Calculated properties

formula & symmetry & case & theory & remark & result \\
\hline
hydroxylated m-HfO2(-111) with 2.3 terminal OH, 2.3 bridging OH and 2.3 H2O per nm² & - & surface O atom (bonded to H and Hf; accepting an H bond from N; level with the adsorbate-free surface's top heavy atom) beside reacted Zr(NMe2)4 (turned into C8H26N4Zr (with H2 from the slab, on O)), at a coverage of 0.76/nm² & r²SCAN on r²SCAN+rVV10 geometries & other products may be lower & atoms-in-molecules (AIM) charge on O in the ground state -1.31 e; q_Bader(O) with the core hole (hole charge included) -0.98 e \\
monoclinic zirconia & P21/c, no. 14 & Zr-site Os, charge -2, atom: O with 3 Zr at 2.07 to 2.13 Å, 2.9 Å from the defect & r²SCAN & - & QTAIM atomic charge of O in the ground state -1.30 e; Δq_Bader(O) relative to the pristine bulk 0.06 e \\